Computed values

indium antimonide (InSb), substitutional I on the Sb site; HSE06; closest iodine–indium distance, charge state +2 3.11 Å; displacement of I from the lattice site in charge state +2 0.05 Å